Computed values

When trigonal Cs2CeNdS4 (#164) is calculated with r2SCAN+rVV10, the local magnetic moment on Ce excluding the Nd 4f moments is 0.99 μB.